First-principles data

Mn diffusion along the Σ5 (001) twist grain boundary in fcc Cu was studied in DFT (r2SCAN) (remark: this method missed its lab check), where its [310] diffusion activation energy, migration plus any defect formation equals 0.91 eV.